Simulation summary

bare (111) slab of bixbyite-phase Y2O3, surface Y atom (bonded to 5 O, and to Cl of the adsorbate; 0.8 Å below the adsorbate-free surface's top heavy atom; one of 3 alike) beside reacted MoO2Cl2 (split into ClMoO2 (on O and Y) and Cl (on Y)), coverage 0.52 per nm² / r²SCAN ΔSCF on r²SCAN+rVV10 geometries (remark: its lab check passed, but had no case like this; its calibration, in a metal, may not carry over; other products may be lower; less sure for a transition metal in a compound) / core-level Y 3d5/2 binding energy (from the vacuum level of the adsorbate-free surface, calibrated to one measured line) 160.91 eV